Computed values

crystal	system	method	remark	mean cation Bader charge in cation layer 1 (counted from the polarization's positive face) [e]	mean cation Bader charge in cation layer 2 (counted from the polarization's positive face) [e]	mean cation Bader charge in cation layer 3 (counted from the polarization's positive face) [e]	mean cation Bader charge in cation layer 4 (counted from the polarization's positive face) [e]
freestanding (011)-oriented HfO$_2$ thin film 4 cation layers thick, cut from the ferroelectric orthorhombic Pca2_1 phase	polar axis c, 1×2 cell, with 1 × (O²⁻ added on the positive face and O²⁻ taken off on the negative face) per 74 Å² cell, faces named by its polarization as cut	r²SCAN+rVV10	not checked against measurements; the film left that phase as it relaxed, and what it became depends on the search	2.59	2.61	2.63	2.58